First-principles data

When SrNb4O10 (P1) (temperature: 300) is calculated with Boltzmann equation in PET-MAD, on a structure that the potential relaxed and DFT didn't, the share of the lattice thermal conductivity that is tunnelling between modes at 300 K by the Boltzmann equation in a learned potential is 11.32 %, the share of the heat-carrying phonons' scattering that is by four-phonon collisions at 300 K by the Boltzmann equation in a learned potential is 3.9 %, the free path beyond which half of the heat is carried at 300 K by the Boltzmann equation in a learned potential is 27.2 nm, the lattice thermal conductivity along a at 300 K by the Boltzmann equation in a learned potential is 4.53 W/(m K), the lattice thermal conductivity along b at 300 K by the Boltzmann equation in a learned potential is 4.49 W/(m K) and the lattice thermal conductivity along c at 300 K by the Boltzmann equation in a learned potential is 3.13 W/(m K).
When Cd4Se3S (Pmn2_1) (temperature: 300) is calculated with Boltzmann equation in PET-MAD, on a structure that the potential relaxed and DFT didn't, the share of the lattice thermal conductivity that is tunnelling between modes at 300 K by the Boltzmann equation in a learned potential is 2.00 %, the share of the heat-carrying phonons' scattering that is by four-phonon collisions at 300 K by the Boltzmann equation in a learned potential is 36.0 %, the free path beyond which half of the heat is carried at 300 K by the Boltzmann equation in a learned potential is 221.3 nm, the lattice thermal conductivity along a at 300 K by the Boltzmann equation in a learned potential is 5.48 W/(m K), the lattice thermal conductivity along b at 300 K by the Boltzmann equation in a learned potential is 6.80 W/(m K) and the lattice thermal conductivity along c at 300 K by the Boltzmann equation in a learned potential is 7.06 W/(m K).
We ran Boltzmann equation in PET-MAD, on a structure that the potential relaxed and DFT didn't on wurtzite magnesium selenide (P6_3mc) (temperature: 300) and found that its share of the lattice thermal conductivity that is tunnelling between modes at 300 K by the Boltzmann equation in a learned potential is 0.19 %, its share of the heat-carrying phonons' scattering that is by four-phonon collisions at 300 K by the Boltzmann equation in a learned potential is 19.4 %, its free path beyond which half of the heat is carried at 300 K by the Boltzmann equation in a learned potential is 76.3 nm, its lattice thermal conductivity along a at 300 K by the Boltzmann equation in a learned potential is 21.68 W/(m K), its lattice thermal conductivity along b at 300 K by the Boltzmann equation in a learned potential is 21.68 W/(m K) and its lattice thermal conductivity along c at 300 K by the Boltzmann equation in a learned potential is 25.51 W/(m K).
When MgAl2GeN4 (Pmn2_1) (temperature: 300) is calculated with Boltzmann equation in PET-MAD, on a structure that the potential relaxed and DFT didn't, the share of the lattice thermal conductivity that is tunnelling between modes at 300 K by the Boltzmann equation in a learned potential is 0.25 %, the share of the heat-carrying phonons' scattering that is by four-phonon collisions at 300 K by the Boltzmann equation in a learned potential is 1.6 %, the free path beyond which half of the heat is carried at 300 K by the Boltzmann equation in a learned potential is 296.5 nm, the lattice thermal conductivity along a at 300 K by the Boltzmann equation in a learned potential is 84.76 W/(m K), the lattice thermal conductivity along b at 300 K by the Boltzmann equation in a learned potential is 83.55 W/(m K) and the lattice thermal conductivity along c at 300 K by the Boltzmann equation in a learned potential is 80.97 W/(m K).
When Be4Te3Se (P-4m2) (temperature: 300) is calculated with Boltzmann equation in PET-MAD, on a structure that the potential relaxed and DFT didn't, the share of the lattice thermal conductivity that is tunnelling between modes at 300 K by the Boltzmann equation in a learned potential is 0.00 %, the share of the heat-carrying phonons' scattering that is by four-phonon collisions at 300 K by the Boltzmann equation in a learned potential is 8.0 %, the free path beyond which half of the heat is carried at 300 K by the Boltzmann equation in a learned potential is 129.3 nm, the lattice thermal conductivity along a at 300 K by the Boltzmann equation in a learned potential is 43.18 W/(m K), the lattice thermal conductivity along b at 300 K by the Boltzmann equation in a learned potential is 43.18 W/(m K) and the lattice thermal conductivity along c at 300 K by the Boltzmann equation in a learned potential is 31.07 W/(m K).
When CaYO(BO3) (Pnma) (temperature: 300) is calculated with Boltzmann equation in PET-MAD, on a structure that the potential relaxed and DFT didn't, the share of the lattice thermal conductivity that is tunnelling between modes at 300 K by the Boltzmann equation in a learned potential is 9.56 %, the share of the heat-carrying phonons' scattering that is by four-phonon collisions at 300 K by the Boltzmann equation in a learned potential is 11.2 %, the free path beyond which half of the heat is carried at 300 K by the Boltzmann equation in a learned potential is 16.2 nm, the lattice thermal conductivity along a at 300 K by the Boltzmann equation in a learned potential is 3.19 W/(m K), the lattice thermal conductivity along b at 300 K by the Boltzmann equation in a learned potential is 6.63 W/(m K) and the lattice thermal conductivity along c at 300 K by the Boltzmann equation in a learned potential is 2.91 W/(m K).
We ran Boltzmann equation in PET-MAD, on a structure that the potential relaxed and DFT didn't on Ca4CdO5 (R-3m) (temperature: 300) and found that its share of the lattice thermal conductivity that is tunnelling between modes at 300 K by the Boltzmann equation in a learned potential is 6.00 %, its share of the heat-carrying phonons' scattering that is by four-phonon collisions at 300 K by the Boltzmann equation in a learned potential is 10.0 %, its free path beyond which half of the heat is carried at 300 K by the Boltzmann equation in a learned potential is 10.3 nm, its lattice thermal conductivity along a at 300 K by the Boltzmann equation in a learned potential is 9.53 W/(m K), its lattice thermal conductivity along b at 300 K by the Boltzmann equation in a learned potential is 9.53 W/(m K) and its lattice thermal conductivity along c at 300 K by the Boltzmann equation in a learned potential is 4.08 W/(m K).
When Ba4Ta2O9 (P321) (temperature: 300) is calculated with Boltzmann equation in PET-MAD, on a structure that the potential relaxed and DFT didn't, the share of the lattice thermal conductivity that is tunnelling between modes at 300 K by the Boltzmann equation in a learned potential is 42.99 %, the share of the heat-carrying phonons' scattering that is by four-phonon collisions at 300 K by the Boltzmann equation in a learned potential is 16.0 %, the free path beyond which half of the heat is carried at 300 K by the Boltzmann equation in a learned potential is 16.5 nm, the lattice thermal conductivity along a at 300 K by the Boltzmann equation in a learned potential is 0.91 W/(m K), the lattice thermal conductivity along b at 300 K by the Boltzmann equation in a learned potential is 0.91 W/(m K) and the lattice thermal conductivity along c at 300 K by the Boltzmann equation in a learned potential is 0.99 W/(m K).
We ran Boltzmann equation in PET-MAD, on a structure that the potential relaxed and DFT didn't on zinc sulfate (Cmcm) (temperature: 300) and found that its share of the lattice thermal conductivity that is tunnelling between modes at 300 K by the Boltzmann equation in a learned potential is 11.36 %, its share of the heat-carrying phonons' scattering that is by four-phonon collisions at 300 K by the Boltzmann equation in a learned potential is 13.1 %, its free path beyond which half of the heat is carried at 300 K by the Boltzmann equation in a learned potential is 8.3 nm, its lattice thermal conductivity along a at 300 K by the Boltzmann equation in a learned potential is 3.48 W/(m K), its lattice thermal conductivity along b at 300 K by the Boltzmann equation in a learned potential is 2.90 W/(m K) and its lattice thermal conductivity along c at 300 K by the Boltzmann equation in a learned potential is 2.15 W/(m K).
When lanthanum phosphide (Fm-3m) (temperature: 300) is calculated with Boltzmann equation in PET-MAD, on a structure that the potential relaxed and DFT didn't, the share of the lattice thermal conductivity that is tunnelling between modes at 300 K by the Boltzmann equation in a learned potential is 0.49 %, the share of the heat-carrying phonons' scattering that is by four-phonon collisions at 300 K by the Boltzmann equation in a learned potential is 8.6 %, the free path beyond which half of the heat is carried at 300 K by the Boltzmann equation in a learned potential is 44.8 nm, the lattice thermal conductivity along a at 300 K by the Boltzmann equation in a learned potential is 12.56 W/(m K), the lattice thermal conductivity along b at 300 K by the Boltzmann equation in a learned potential is 12.56 W/(m K) and the lattice thermal conductivity along c at 300 K by the Boltzmann equation in a learned potential is 12.56 W/(m K).
When FeSi-type RuSi (P213) (temperature: 300) is calculated with Boltzmann equation in PET-MAD, on a structure that the potential relaxed and DFT didn't, the share of the lattice thermal conductivity that is tunnelling between modes at 300 K by the Boltzmann equation in a learned potential is 1.75 %, the share of the heat-carrying phonons' scattering that is by four-phonon collisions at 300 K by the Boltzmann equation in a learned potential is 10.0 %, the free path beyond which half of the heat is carried at 300 K by the Boltzmann equation in a learned potential is 30.0 nm, the lattice thermal conductivity along a at 300 K by the Boltzmann equation in a learned potential is 8.34 W/(m K), the lattice thermal conductivity along b at 300 K by the Boltzmann equation in a learned potential is 8.34 W/(m K) and the lattice thermal conductivity along c at 300 K by the Boltzmann equation in a learned potential is 8.34 W/(m K).
We ran Boltzmann equation in PET-MAD, on a structure that the potential relaxed and DFT didn't on ZrTe4 (P21/m) (temperature: 300, grain: 50) and found that its share of the lattice thermal conductivity that is tunnelling between modes at 300 K by the Boltzmann equation in a learned potential is 3.92 %, its share of the heat-carrying phonons' scattering that is by four-phonon collisions at 300 K by the Boltzmann equation in a learned potential is 7.9 %, its free path beyond which half of the heat is carried at 300 K by the Boltzmann equation in a learned potential is 24.3 nm, its lattice thermal conductivity along a at 300 K by the Boltzmann equation in a learned potential is 0.92 W/(m K), its lattice thermal conductivity along b at 300 K by the Boltzmann equation in a learned potential is 3.33 W/(m K) and its lattice thermal conductivity along c at 300 K by the Boltzmann equation in a learned potential is 0.19 W/(m K).